First-principles data

At the r²SCAN level, La2BC (space group P21/m, No. 11) shows a mean atomic volume of 24.0 Å^3/atom.